{"formula": "the gas-phase dissociative electron attachment e⁻ + NbHEt4 → NbEt4⁻ (rearranged) + H", "xc": "ωB97M-V//ωB97X-D3(BJ)", "remark": "not checked against measurements", "thermochemical onset at 0 K [eV]": 1.58}
{"formula": "gas-phase dissociative electron attachment e⁻ + GaMe3(PH3) → GaMe2(PH3)⁻ (as loosely held pieces) + CH3", "xc": "ωB97M-V//ωB97X-D3(BJ)", "remark": "not checked against measurements", "thermochemical onset at 0 K [eV]": 2.37}
{"formula": "the gas-phase dissociative ionization e⁻ + GaCl2(NMe2) → GaCl2 + NMe2⁺ (rearranged) + 2 e⁻", "xc": "PBE0-D3(BJ)//ωB97X-D3(BJ)", "remark": "not checked against measurements", "thermochemical onset at 0 K [eV]": 8.89}
{"formula": "gas-phase ion-pair formation e⁻ + Se(NMe2)(OH) → Se(OH)⁻ + NMe2⁺ (rearranged) + e⁻", "xc": "r2SCAN-D4//ωB97X-D3(BJ)", "remark": "not checked against measurements", "thermochemical onset at 0 K [eV]": 6.38}
{"formula": "gas-phase dissociative ionization e⁻ + ZrCl2(OiPr) → ZrCl(OiPr) + Cl⁺ + 2 e⁻", "xc": "CCSD(T)//ωB97X-D3(BJ)", "remark": "not checked against measurements; a ground state's spin is unsure", "thermochemical onset at 0 K [eV]": 18.33}
{"formula": "gas-phase dissociative electron attachment e⁻ + Hf(vinyl)(NMe2)3 → Hf(vinyl)(NMe2)2 + NMe2⁻", "xc": "r2SCAN-D4//ωB97X-D3(BJ)", "remark": "not checked against measurements", "thermochemical onset at 0 K [eV]": 3.49}
{"formula": "gas-phase ion-pair formation e⁻ + MnCp(CO)2(N2) → MnCp(CO)(N2)⁻ + CO⁺ + e⁻", "xc": "PBE0-D3(BJ)//ωB97X-D3(BJ)", "remark": "not checked against measurements; the double hybrid and the other functionals disagree", "thermochemical onset at 0 K [eV]": 14.80}
{"formula": "the gas-phase dissociative electron attachment e⁻ + Co(C2Me2)(CO)2(NO) → Co(CO)2(NO)⁻ + MeC≡CMe", "case": "C2Me2: 2-butyne", "xc": "B2GP-PLYP-D3(BJ)//ωB97X-D3(BJ)", "remark": "not checked against measurements", "thermochemical onset at 0 K [eV]": -0.53}
{"formula": "gas-phase dissociative ionization e⁻ + SnCl(NMe2) → SnCl + NMe2⁺ (rearranged) + 2 e⁻", "xc": "B2GP-PLYP-D3(BJ)//ωB97X-D3(BJ)", "remark": "not checked against measurements", "thermochemical onset at 0 K [eV]": 8.60}
{"formula": "gas-phase dissociative ionization e⁻ + Se(NH2)(OtBu) → Se(NH2) + OtBu⁺ (rearranged) + 2 e⁻", "xc": "r2SCAN-D4//ωB97X-D3(BJ)", "remark": "not checked against measurements", "thermochemical onset at 0 K [eV]": 8.05}
{"formula": "NbCl₄⁻ formation by dissociative electron capture on gas-phase Nb(iPr)Cl₄, with loss of neutral iPr", "xc": "ωB97M-V//ωB97X-D3(BJ)", "remark": "not checked against measurements", "thermochemical onset at 0 K [eV]": -1.37}
{"formula": "gas-phase dissociative ionization e⁻ + Ti(vinyl)(NMe2)3 → Ti(vinyl)(NMe2)2⁺ + NMe2 + 2 e⁻", "xc": "B2GP-PLYP-D3(BJ)//ωB97X-D3(BJ)", "remark": "not checked against measurements", "thermochemical onset at 0 K [eV]": 9.18}
{"formula": "the gas-phase dissociative electron attachment e⁻ + NbCl4(NEtMe) → NbCl3(NEtMe) + Cl⁻", "xc": "r2SCAN-D4//ωB97X-D3(BJ)", "remark": "not checked against measurements", "thermochemical onset at 0 K [eV]": -0.34}
{"formula": "gas-phase dissociative electron attachment e⁻ + WO2(OtBu)2 → WO(OtBu)2 + O⁻", "xc": "ωB97M-V//ωB97X-D3(BJ)", "remark": "not checked against measurements", "thermochemical onset at 0 K [eV]": 5.33}
{"formula": "the gas-phase dissociative electron attachment e⁻ + LaCl2(OEt) → LaCl2⁻ + OEt", "xc": "PBE0-D3(BJ)//ωB97X-D3(BJ)", "remark": "not checked against measurements; a structure keeps a stray imaginary mode", "thermochemical onset at 0 K [eV]": 3.64}
{"formula": "gas-phase dissociative ionization e⁻ + ZrCpBr2 → ZrBr2 + Cp⁺ + 2 e⁻", "xc": "CCSD(T)//ωB97X-D3(BJ)", "remark": "not checked against measurements", "thermochemical onset at 0 K [eV]": 13.33}
{"formula": "gas-phase dissociative ionization e⁻ + MgCp(CF3) → Mg(CF3) + Cp⁺ + 2 e⁻", "xc": "ωB97M-V//ωB97X-D3(BJ)", "remark": "not checked against measurements", "thermochemical onset at 0 K [eV]": 11.98}
{"formula": "gas-phase dissociative electron attachment e⁻ + Co(MeCp)(C4H6) → Co(C4H6) + MeCp⁻", "case": "ligand: butadiene", "xc": "PBE0-D3(BJ)//ωB97X-D3(BJ)", "remark": "not checked against measurements; the double hybrid and the other functionals disagree; a ground state's spin is unsure", "thermochemical onset at 0 K [eV]": 2.09}
{"formula": "the gas-phase dissociative ionization e⁻ + MoCl3(NCMe) → MoCl3 + MeCN⁺ + 2 e⁻", "case": "NCMe: acetonitrile", "xc": "CCSD(T)//ωB97X-D3(BJ)", "remark": "not checked against measurements", "thermochemical onset at 0 K [eV]": 12.89}
{"formula": "gas-phase dissociative ionization e⁻ + TeMe(OSiMe3) → TeMe⁺ + OSiMe3 + 2 e⁻", "xc": "CCSD(T)//ωB97X-D3(BJ)", "remark": "not checked against measurements", "thermochemical onset at 0 K [eV]": 11.20}
{"formula": "gas-phase dissociative electron attachment e⁻ + ZrF4(NCMe) → ZrF3(NCMe)⁻ + F", "case": "NCMe: acetonitrile", "xc": "ωB97M-V//ωB97X-D3(BJ)", "remark": "not checked against measurements", "thermochemical onset at 0 K [eV]": 4.22}
{"formula": "Cl⁻ formation from gaseous WCl₂Br₃ by electron-induced ion-pair dissociation, leaving WClBr₃⁺", "xc": "CCSD(T)//ωB97X-D3(BJ)", "remark": "not checked against measurements; some of this molecule's thresholds have a large triples correction", "thermochemical onset at 0 K [eV]": 7.01}
{"formula": "gas-phase ion-pair formation e⁻ + SiI(NMe2)3 → SiI(NMe2)2⁻ + NMe2⁺ (rearranged) + e⁻", "xc": "PBE0-D3(BJ)//ωB97X-D3(BJ)", "remark": "not checked against measurements", "thermochemical onset at 0 K [eV]": 7.92}
{"formula": "electron-induced fragmentation of a free SeH(NiPr₂) molecule into SeH + NiPr₂⁺ + 2e⁻ with the ion in a rearranged structure", "xc": "B2GP-PLYP-D3(BJ)//ωB97X-D3(BJ)", "remark": "not checked against measurements", "thermochemical onset at 0 K [eV]": 6.51}
{"formula": "gas-phase dissociative electron attachment e⁻ + SbH(NEtMe)2 → Sb(NEtMe)2⁻ + H", "xc": "B2GP-PLYP-D3(BJ)//ωB97X-D3(BJ)", "remark": "not checked against measurements", "thermochemical onset at 0 K [eV]": 1.58}
{"formula": "gas-phase dissociative ionization e⁻ + Mo(NtBu)(NH2) → Mo(NtBu) + NH2⁺ + 2 e⁻", "xc": "CCSD(T)//ωB97X-D3(BJ)", "remark": "not checked against measurements; a ground state's spin is unsure; spin-contaminated", "thermochemical onset at 0 K [eV]": 15.06}
{"formula": "gas-phase dissociative ionization e⁻ + MnCp(CO)(PH3) → MnCp(CO)⁺ + PH3 + 2 e⁻", "xc": "r2SCAN-D4//ωB97X-D3(BJ)", "remark": "not checked against measurements; a ground state's spin is unsure", "thermochemical onset at 0 K [eV]": 7.47}
{"formula": "the gas-phase dissociative ionization e⁻ + LaCp2H → LaCpH + Cp⁺ + 2 e⁻", "xc": "B2GP-PLYP-D3(BJ)//ωB97X-D3(BJ)", "remark": "not checked against measurements", "thermochemical onset at 0 K [eV]": 12.74}
{"formula": "gas-phase dissociative ionization e⁻ + RhCp(CO)(thf) → RhCp(thf)⁺ + CO + 2 e⁻", "case": "thf: tetrahydrofuran", "xc": "ωB97M-V//ωB97X-D3(BJ)", "remark": "not checked against measurements", "thermochemical onset at 0 K [eV]": 7.48}
{"formula": "gas-phase dissociative ionization e⁻ + NbF5(OMe2) → NbF5 + Me2O⁺ + 2 e⁻", "xc": "ωB97M-V//ωB97X-D3(BJ)", "remark": "not checked against measurements", "thermochemical onset at 0 K [eV]": 10.75}
{"formula": "gas-phase dissociative electron attachment e⁻ + TiCp(NH2)2 → TiCp(NH2)⁻ + NH2", "xc": "CCSD(T)//ωB97X-D3(BJ)", "remark": "not checked against measurements; a ground state's spin is unsure", "thermochemical onset at 0 K [eV]": 4.01}
{"formula": "gas-phase dissociative electron attachment e⁻ + GeEt2Cl2 → GeEtCl2⁻ + C2H5", "xc": "CCSD(T)//ωB97X-D3(BJ)", "remark": "not checked against measurements", "thermochemical onset at 0 K [eV]": 0.44}